First-principles data

r2SCAN+U run on SrFe3(P2O7)2 (space group P21/c) finished: root-mean-square displacement of Sr along one axis at 298 K = 0.093 Å, root-mean-square displacement of Fe along one axis at 298 K = 0.078 Å, root-mean-square displacement of P along one axis at 298 K = 0.068 Å, root-mean-square displacement of O along one axis at 298 K = 0.089 Å
HSE06 + spin-orbit coupling run on MoSb2O6 (space group P-1), electrons finished: absolute Seebeck coefficient S(T = 900 K) at doping level N = 1e+18 cm⁻³ = -661 μV/K, absolute Seebeck coefficient S(T = 900 K) at doping level N = 1e+19 cm⁻³ = -463 μV/K, absolute Seebeck coefficient S(T = 900 K) at doping level N = 1e+20 cm⁻³ = -264 μV/K, absolute Seebeck coefficient S(T = 900 K) at doping level N = 1e+21 cm⁻³ = -72 μV/K